Simulation summary

KNiF3(100)/Ba2MgWO6(100) heterointerface by r2SCAN+rVV10 with HSE06 band edges -> ΔEv (KNiF3 relative to Ba2MgWO6) -1.29 eV, ΔEc (KNiF3 relative to Ba2MgWO6) 0.661 eV
Au(001) coating on SnO2(101) (rutile type) by r2SCAN+rVV10 with HSE06 band edges -> n-SBH 0.144 eV [experiment: Au on SnO2: Schottky barrier for electrons = 0.98 eV (298 K, photoresponse)]
Immm K2PtS2(011) on P63mc ZnO(11-20) by r2SCAN+rVV10 with HSE06 band edges -> ΔEv (K2PtS2 relative to ZnO) 1.64 eV, ΔEc (K2PtS2 relative to ZnO) 1.52 eV
Hf3Ge2(111) deposited on YPtSb(110) by r2SCAN+rVV10 (remark: this method failed a lab check: work of separation) -> W_sep 2.42 J m-2